an N dangling bond (backed by three Ga) with added H near the interface of HfO2 on GaN(0001), 1.3 Å into the GaN from interface 2, the N face, (000-1), of GaN against HfO2 by DFT (r2SCAN) (remark: one site in one model; a lower structure may be missing; not checked against measurements) => hydrogen binding energy (> 0 if bound) relative to the interstitial 5.1 Å within GaN, EF at mid-gap of GaN 2.55 eV, H trapping energy relative to the H interstitial 5.1 Å into GaN (positive = bound), EF = EC of GaN 2.55 eV